ZrTi3Cr2Mn6 (P3m1), (01-12) surface | DFT (r2SCAN) | surface energy per unit area 2.2 J/m²
FeScGaAlN₄ (P3̄m1) | DFT (r2SCAN) | maximum atomic magnetic moment μ_max 3.04 μB | magnetization 0.00 T | magnitude of the spin polarisation of the Fermi-level density of states 0.00 % | energy of the lowest non-ferromagnetic order relative to the ferromagnetic state -220 meV per magnetic atom
Sr₂RhSe₃F (C2/m) | DFT (r2SCAN) | magnetic moment 0.0 μB/atom
GeV₂O₅ (C2/c) | DFT (r2SCAN) | volume 10 Å³ per atom
BaPt₅In₂ (P3̄m1) | DFT (r2SCAN) | density 13.09 g/cm3 | E_compound − E_competing phases 66 meV per atom | cohesive energy (E_coh) 5.03 eV per atom | N(EF) 0.41 per eV per atom
MoFe₃Al₆Si₂ (P4/mmm) | DFT (r2SCAN) | calculated Eg 0.0 eV
K₃AsTeS₃ (Pnma) | hybrid DFT (HSE06) | volume 33 Å³ per atom
InZrSbO₆ (P1̄) | r2SCAN+rVV10 | magnetic moment 0.0 μB/atom